GGA-PBEsol run on Co₃ZrMgCaNaSi₃ (P4/nmm) finished: square-wire resistivity ρ (w = 8 nm, T = 300 K) = 45.8 μΩ cm